Calculated properties

Mg2Pd4In3 (11-20) (space group #164), 9.1 Å film; PBEsol; DOS within ~0.2 eV of EF: 0.404 states/eV per atom
Pd8AuZn2 (0 0 1) (space group #12), 11.8 Å film; HSE06; DOS within ~0.2 eV of EF: 0.457 states/eV per atom
Hf4AlP (1 0 0) (space group #97), 9.8 Å film; r2SCAN; DOS within ~0.2 eV of EF: 0.581 states/eV per atom
ZrRuIn, (010) film, about 12 Å thick ({001} on the underlying tetragonal axes), with Cd for the outermost In; HSE06; DOS within ~0.2 eV of EF: 0.673 states/eV per atom
LaNiCu2 (11-20) (space group #160), 6.2 Å film; vdW-DF3-opt1; DOS within ~0.2 eV of EF: 0.550 states/eV per atom
La2NiS (space group Cmcm), (001) surface, 8.2 Å film; HISS; DOS within ~0.2 eV of EF: 0.414 states/eV per atom
Hf3MnN (space group #63); PBEsol; DOS within ~0.2 eV of EF: 0.882 states/eV per atom; G_VRH: 77.03 GPa; modulus of elasticity (Hill average): 203.2 GPa; νH: 0.319; vL (polycrystal): 4.684 km s⁻¹; polycrystalline shear wave velocity: 2.414 km s⁻¹
ordered TaW4.5Mo0.5, (10-10)-oriented slab, about 8 Å thick ({211} on the underlying cubic axes), with Co for the outermost W; r2SCAN; DOS within ~0.2 eV of EF: 0.662 states/eV per atom; degree of spin polarisation around EF: -6.89 %; maximum local spin moment: 1.707 μB
TiTa2Mo (0 1 0) (space group #71), 4.6 Å film; PBEsol; DOS within ~0.2 eV of EF: 1.407 states/eV per atom
FeRhCo2 (space group I-4m2), (100) surface, 5.4 Å film; r2SCAN; DOS within ~0.2 eV of EF: 0.694 states/eV per atom; degree of spin polarisation around EF: -58.00 %; maximum local spin moment: 3.313 μB
Ba3Ag4Sn2 (1 1 0) (space group #12), 8.9 Å film; r2SCAN+SOC; DOS within ~0.2 eV of EF: 0.706 states/eV per atom
Au8Ga2Sb (space group C2/m), (110) surface, 11.2 Å film; HISS (remark: doubtful); DOS within ~0.2 eV of EF: 0.235 states/eV per atom
NiAgBi2 (11-20) (space group #164), 12.9 Å film; OFR2 (remark: doubtful); DOS within ~0.2 eV of EF: 0.455 states/eV per atom
Y4SiGeS2 (1 0 0) (space group #119), 11.3 Å film; HSE06; DOS within ~0.2 eV of EF: 0.120 states/eV per atom
Co2PdNi3 (space group C2/m); PBEsol; DOS within ~0.2 eV of EF: 1.138 states/eV per atom; degree of spin polarisation around EF: -74.08 %; G_VRH: 101.2 GPa; modulus of elasticity (Hill average): 264.0 GPa; maximum local spin moment: 1.746 μB; νH: 0.304
MgPtPd4 (0 1 0) (space group #65), 17.4 Å film; HSE06; DOS within ~0.2 eV of EF: 0.701 states/eV per atom
Sc4InSnC2 (space group #187); r2SCAN+SOC; DOS within ~0.2 eV of EF: 0.324 states/eV per atom
CaPd3Au2 (0001) (space group #166), 7.0 Å film; r2SCAN; DOS within ~0.2 eV of EF: 0.455 states/eV per atom
CaY2Au3 (space group P4/mmm), (110) surface, 10.1 Å film; HSE12s+SOC; DOS within ~0.2 eV of EF: 0.608 states/eV per atom
La6CO5 (0 1 0) (space group #12), 10.9 Å film; WC; DOS within ~0.2 eV of EF: 0.641 states/eV per atom
TiCo (0 0 1) (space group #63), 7.9 Å film; PBEsol; DOS within ~0.2 eV of EF: 0.897 states/eV per atom
AlNbC2 (11-20) (space group #166), 4.7 Å film; HSE06; DOS within ~0.2 eV of EF: 0.317 states/eV per atom
Ca3Sn (space group P63/mmc), (0001) surface, 5.6 Å film; r2SCAN; DOS within ~0.2 eV of EF: 1.201 states/eV per atom
Zr2TiAl (1 1 0) (space group #225), 9.5 Å film; LDA; DOS within ~0.2 eV of EF: 1.725 states/eV per atom; degree of spin polarisation around EF: 1.61 %; maximum local spin moment: 0.668 μB
HfTaNb2S8 (space group #12), atomically thin sheet, 2 layers; r2SCAN; DOS within ~0.2 eV of EF: 0.358 states/eV per atom
CoNi2Al2 (0 0 1) (space group #139), 7.2 Å film; PBEsol; DOS within ~0.2 eV of EF: 0.675 states/eV per atom
MoFe4 (space group #87); PBEsol; DOS within ~0.2 eV of EF: 0.732 states/eV per atom; degree of spin polarisation around EF: 8.90 %; maximum local spin moment: 2.183 μB
LaZr2Ir2 (1 0 0) (space group #139), 6.8 Å film; optB88-vdW; DOS within ~0.2 eV of EF: 1.204 states/eV per atom
Ti2CrCo (1 1 0) (space group #123), 4.2 Å film; HSE06; DOS within ~0.2 eV of EF: 0.614 states/eV per atom
MgPt2Al (space group #123); LDA; DOS within ~0.2 eV of EF: 0.279 states/eV per atom; mean Fermi velocity ⟨vF⟩: 7.103 10⁵ m/s
BaRhZn2 (space group R3m), (11-20) surface, 6.5 Å film; PBEsol; DOS within ~0.2 eV of EF: 0.453 states/eV per atom
IrRh4 (space group #87); LDA; DOS within ~0.2 eV of EF: 1.257 states/eV per atom